| Crystal | Space group | System | Functional | Remark | Result |
|---|---|---|---|---|---|
| amorphous In-Zn oxide (In:Zn = 5:1) | - | O atom (bonded to 3 In; to 4 In without the defect; 2.94 Å from the defect) at an O vacancy (charge +2; the missing O was bonded to 2 In and 1 Zn; nearest metals Zn at 2.3 Å, In at 2.5 Å, In at 2.9 Å, Zn at 3.2 Å and In at 3.2 Å) | r2SCAN | not checked against measurements; a learned potential made the glass; without the cell's charged background, about 0.2 eV higher per unit of positive charge; with the core hole its sign may differ | initial-state chemical shift of the O 1s binding energy from its mean in the defect-free film 0.19 eV; initial-state O 1s core-level binding energy shift relative to the same atom in the defect-free structure 0.03 eV |
| ordered Mg0.75Cd0.25Te | P-43m, cubic | Sc incorporated on the Cd sublattice, chemically ordered alloy, growth conditions giving the lowest formation energy, Δμ(Sc) = -2.06 eV, Δμ(Cd) = 0 eV with respect to elemental Sc and Cd | r2SCAN+rVV10 with HSE06 band edges + a polaron self-interaction correction | not checked against measurements | formation energy at the VBM for charge state 0 1.28 eV |
| (100) surface of LiF | - | ligand transfer F* + SiCl4 → Cl* + SiFCl3, which hands Cl to a top Li atom (originally bonded to 5 F), 1.18 nm² surface cell | transition-state theory on r2SCAN+rVV10 | this method missed its lab check on barriers; a higher saddle may lie on the way; a lower path may exist; the saddle covers only a later part of the step | log10 of the reaction rate per free site (s⁻¹) from the gas at 1 Torr and 150 °C -6.6; log10 of the reaction rate per free site (s⁻¹) from the gas at 1 Torr and 250 °C -5.1; log10 of the reaction rate per free site (s⁻¹) from the gas at 1 Torr and 350 °C -4.0; log10 of the unimolecular rate constant in s⁻¹ at 150 °C, adsorbed state to transition state 0.1; log10 of the unimolecular rate constant in s⁻¹ at 250 °C, adsorbed state to transition state 2.4; log10 of the unimolecular rate constant in s⁻¹ at 350 °C, adsorbed state to transition state 3.9 |
| interstitial O near the interface of amorphous HfO2 on amorphous Al2O3 | - | 1.5 Å into the amorphous Al2O3 from interface 1, bonded to 2 O at charge +2, bonded to 2 Al + 1 Hf at charge -2 | TASK | one site in one model; not converged with the cell's size; the same calculation in HSE06 missed its lab check | effective correlation energy U_eff at charge state 0 2.41 eV; effective correlation energy U_eff at charge state -1 -1.06 eV |
| Ge–Si bond oxidation in GeH3-SiH3 (SiGe model cluster) by aqueous ClO⁻ | - | 3 extra explicit waters, c(etchant) = 1 mol/L, oxidation in one step | r2SCAN-D4/SMD//B3LYP-D4 | this method missed its lab check; the change with temperature is unreliable; only the oxidant's O transfer was searched, and its Cl transfer may be much faster; ωB97M-V's barriers for Ge and SiGe are far above those from measured etch rates | log10 of the pseudo-first-order Eyring rate constant per bond in s⁻¹ at 80 °C and 1 mol/L etchant 6.7 |
| amorphous InGaO_x (In/Ga = 2/1) | - | In atom (bonded to 5 O; 3.54 Å from the defect) at an O vacancy holding one H (charge +1; as H on metal; the missing O was bonded to 2 In and 1 Ga; nearest metals Ga at 1.9 Å, In at 2.1 Å, In at 2.2 Å, In at 3.4 Å and In at 3.6 Å) | r2SCAN | such values missed their lab check, which had only other elements; a learned potential made the glass | nuclear quadrupole interaction constant C_Q(¹¹⁵In) -172 MHz; EFG asymmetry parameter η 0.48 |
| Si(100)-2×1 fully covered by Cl-Si-Si-Cl dimers | - | one impact of a neutral 5 eV F atom, normal incidence, impact parameter 1.91 Å to Si (1.2 Å below the top) and 0.14 Å to another Si (2.5 Å below the top), slab at 0 K, depths below the host's highest atom, negative above it | r2SCAN molecular dynamics | the total energy wasn't well conserved; one trajectory, not a mean | kinetic energy of the projectile at t = 1.2 fs 5.46 eV; kinetic energy of the projectile at t = 9.7 fs 5.47 eV; kinetic energy of the projectile at t = 18.1 fs 5.46 eV; kinetic energy of the projectile at t = 26.6 fs 5.52 eV; kinetic energy of the projectile at t = 34.9 fs 5.84 eV; kinetic energy of the projectile at t = 42.9 fs 6.57 eV |
| α-aluminum fluoride | R-3c, rhombohedral | Ag at an interstitial site | r2SCAN | - | QTAIM charge of the Ag atom with the defect in the +2 charge state 1.33 e; QTAIM charge of the Ag atom with the defect in the +1 charge state 0.79 e |